monoclinic ordered IrPTe₀.₅S₀.₅ (P2₁, monoclinic) / DFT (PBEsol) / vL (polycrystal) 5.784 km/s / vt (polycrystal) 3.340 km/s / θD from the mean sound velocity 432.1 K
orthorhombic TaV₅Pd₄ (Cmmm, orthorhombic) / DFT (PBEsol) (remark: doubtful: it relaxed to a cell whose proportions differ from the given one's by over 8%) / vL (polycrystal) 5.285 km/s / vt (polycrystal) 2.435 km/s / θD from the mean sound velocity 337.8 K
Sr3CaSe8 (P2) / DFT (PBEsol) / vL (polycrystal) 3.742 km/s / vt (polycrystal) 1.975 km/s / θD from the mean sound velocity 218.6 K
orthorhombic ordered Ga₀.₅Al₀.₅BP₂ (Amm2, orthorhombic) / DFT (PBEsol) / vL (polycrystal) 8.282 km/s / vt (polycrystal) 4.935 km/s / θD from the mean sound velocity 651.1 K
tetragonal Mn₂FeGa (P4/mmm, tetragonal) / r2SCAN meta-GGA (remark: doubtful: it relaxed to a cell whose proportions differ from the given one's by over 8%) / vL (polycrystal) 5.576 km/s / vt (polycrystal) 3.187 km/s / θD from the mean sound velocity 444.0 K
monoclinic NbWVC₃ (Cm, monoclinic) / DFT (PBEsol) / vL (polycrystal) 7.450 km/s / vt (polycrystal) 4.167 km/s / θD from the mean sound velocity 635.5 K
Cs3RbTe4 (Pm) / DFT (PBEsol) / vL (polycrystal) 2.259 km/s / vt (polycrystal) 1.318 km/s / θD from the mean sound velocity 125.7 K
Ba4Sc4AsP3 (I4mm) / DFT (PBEsol) / vL (polycrystal) 3.280 km/s / vt (polycrystal) 1.826 km/s / θD from the mean sound velocity 193.1 K
cubic ordered Cr₃Al₀.₅Ga₀.₅N (Fm3̄m, cubic) / PET-OMat-S (machine-learned potential) / vL (polycrystal) 6.758 km/s / vt (polycrystal) 3.597 km/s / θD from the mean sound velocity 533.8 K
Fr2TlInCl6 (Fm-3m) / PET-MAD-S 1.6+D3(BJ) (machine-learned potential) / vL (polycrystal) 2.633 km/s / vt (polycrystal) 1.300 km/s / θD from the mean sound velocity 135.1 K
trigonal Cd₆Se₃TeS₂ (P31m, trigonal) / DFT (PBEsol) / vL (polycrystal) 3.653 km/s / vt (polycrystal) 1.677 km/s / θD from the mean sound velocity 185.6 K
InGa3S4Te2 (P1) / HSE06 hybrid DFT / vL (polycrystal) 3.372 km/s / vt (polycrystal) 1.991 km/s / θD from the mean sound velocity 217.7 K
ZrTa2Ru6In3 (Cmmm) / DFT (PBEsol) / vL (polycrystal) 5.411 km/s / vt (polycrystal) 2.939 km/s / θD from the mean sound velocity 387.2 K
orthorhombic La₂CuOsSi₆ (Amm2, orthorhombic) / DFT (PBEsol) / vL (polycrystal) 5.445 km/s / vt (polycrystal) 3.015 km/s / θD from the mean sound velocity 384.7 K
cubic WIr₃ (Pm3̄m, cubic) / PET-OMAD-S (machine-learned potential) / vL (polycrystal) 5.328 km/s / vt (polycrystal) 3.098 km/s / θD from the mean sound velocity 421.3 K
cubic Sn₇Pb (P4̄3m, cubic) / SG4 / vL (polycrystal) 3.289 km/s / vt (polycrystal) 1.777 km/s / θD from the mean sound velocity 179.5 K
cubic BaSrGe (F4̄3m, cubic) / DFT (PBEsol) / vL (polycrystal) 3.112 km/s / vt (polycrystal) 1.659 km/s / θD from the mean sound velocity 162.9 K
orthorhombic Ir₃Ga₂B (Pmm2, orthorhombic) / DFT (PBEsol) / vL (polycrystal) 4.944 km/s / vt (polycrystal) 2.436 km/s / θD from the mean sound velocity 345.6 K
tetragonal InGaTe₅ (I4̄, tetragonal) / r2SCAN meta-GGA / vL (polycrystal) 2.595 km/s / vt (polycrystal) 1.652 km/s / θD from the mean sound velocity 166.2 K
rhombohedral Hf₂CrN (R3̄m, rhombohedral) / DFT (PBEsol) / vL (polycrystal) 4.749 km/s / vt (polycrystal) 2.613 km/s / θD from the mean sound velocity 355.7 K
orthorhombic ordered ScNi₄Al₀.₅In₀.₅ (Immm, orthorhombic) / DFT (PBEsol) / vL (polycrystal) 5.889 km/s / vt (polycrystal) 3.132 km/s / θD from the mean sound velocity 437.4 K
CuAgB2S4 (I-4) / DFT (PBEsol) / vL (polycrystal) 6.261 km/s / vt (polycrystal) 3.205 km/s / θD from the mean sound velocity 435.8 K
rhombohedral ordered Cs₁.₅K₀.₅Pb₂O₃ (R3, rhombohedral) / HSE06 hybrid DFT / vL (polycrystal) 2.227 km/s / vt (polycrystal) 1.260 km/s / θD from the mean sound velocity 139.9 K
orthorhombic CoMo₃ (Immm, orthorhombic) / HSE06 hybrid DFT / vL (polycrystal) 6.370 km/s / vt (polycrystal) 3.395 km/s / θD from the mean sound velocity 461.4 K
cubic NiCuTe (F4̄3m, cubic) / SevenNet-l3i5 (machine-learned potential) / vL (polycrystal) 3.803 km/s / vt (polycrystal) 1.436 km/s / θD from the mean sound velocity 189.1 K
cubic Mo₆IrCu (Pm3̄, cubic) / MACE-MPA-0 (machine-learned potential) / vL (polycrystal) 5.863 km/s / vt (polycrystal) 2.681 km/s / θD from the mean sound velocity 363.1 K
RbCsAg2Au2P2 (C2) / DFT (PBEsol) / vL (polycrystal) 2.664 km/s / vt (polycrystal) 0.991 km/s / θD from the mean sound velocity 106.3 K
monoclinic Ta₃NbPt (Cm, monoclinic) / DFT (PBEsol) / vL (polycrystal) 4.466 km/s / vt (polycrystal) 2.180 km/s / θD from the mean sound velocity 284.0 K
Be3Cd2STe4 (Cm) / DFT (PBEsol) / vL (polycrystal) 4.050 km/s / vt (polycrystal) 2.208 km/s / θD from the mean sound velocity 252.9 K
monoclinic Ir₄CuPd₅ (P2/m, monoclinic) / DFT (PBEsol) / vL (polycrystal) 5.048 km/s / vt (polycrystal) 2.647 km/s / θD from the mean sound velocity 365.2 K
BaAgI2Br (C2) / DFT (PBEsol) / vL (polycrystal) 2.428 km/s / vt (polycrystal) 1.173 km/s / θD from the mean sound velocity 117.9 K
Ga2BP3 (Imm2) / DFT (PBEsol) / vL (polycrystal) 7.071 km/s / vt (polycrystal) 4.231 km/s / θD from the mean sound velocity 543.5 K